Computed values

DFT-HSE06 run on MgZrAg, (110)-oriented slab, approximately 12 Å thick, indexed in the ordered unit cell, with Zn on the outermost Ag sites finished: work function Φ = 4.12 eV
DFT-r2SCAN run on HfTiTaPd [P4mm], (110) surface, 9.1 Å film finished: work function Φ = 4.15 eV